Computed values

* tetragonal K2BiLuF8 in P4/mmm, no. 123: DFT-PBEsol directional harmonic mean hole mass ⟨1/mh*⟩⁻¹ 2.563 m_e
* monoclinic Pd2Ba2TeSeO12 in C2, no. 5, with the lattice vectors of Ca2Pd2TeSeO12: DFT-r2SCAN directional harmonic mean hole mass ⟨1/mh*⟩⁻¹ 1.962 m_e
* tetragonal Al2CuAsSe2 in I-4m2, no. 119: PET-MAD-S 1.6 (machine-learned potential) frequency of the lowest Γ-point optical mode (negative values denote imaginary frequencies) 66.82 cm-1
* orthorhombic TaS2 in Fmm2, no. 42: rev-vdW-DF2 crystallographic density Dx 6.936 g/cm³, average nearest-neighbour interatomic distance 2.474 angstrom, length of lattice vector a 3.327 angstrom, length of lattice vector b 12.31 angstrom, c lattice constant 5.731 angstrom, average distance from the Ta site to its 6 nearest neighbors 2.476 angstrom; vs experiment: TaS2 (trigonal): density = 7.16 g/cm³ (powder, x-ray diffraction)
* tetragonal AlHg2LiSe4 in I-4, no. 82: DFT-PBEsol CBM effective mass 0.13 m_e
* cubic Mo2Ti in Fd-3m, no. 227: DFT-r2SCAN crystallographic density Dx 7.876 g/cm³, average nearest-neighbour interatomic distance 2.765 angstrom, length of lattice vector a 7.395 angstrom, average distance from the Ti site to its 16 nearest neighbors 3.100 angstrom
* tetragonal IrLaMgGe2 in I-4m2, no. 119: DFT (LDA) D(E) averaged from about 0.2 eV below to about 0.2 eV above EF 0.490 states/eV per atom
* tetragonal Sn2Cu2Y in P4/nmm, no. 129, +1% equibiaxial strain in (001): DFT-PBEsol strain energy 1.506 meV/atom, mean in-plane stress σ∥ (positive = tensile) 1.158 GPa
* orthorhombic Co2InAsP in Fmm2, no. 42: DFT-HSE06 volume 14.3 Å3/atom
* Fe4Co3 in I4/mmm, at 8 GPa: DFT-PBEsol total magnetic moment per atom 2.21 μB per atom
* cubic Fe3Ta in Fm-3m, no. 225: DFT-r2SCAN formation energy per atom -0.01 eV per atom
* Sc2Pd9Ga in P4/mmm: MACE-MPA-0 (machine-learned potential) formation energy per atom -0.73 eV per atom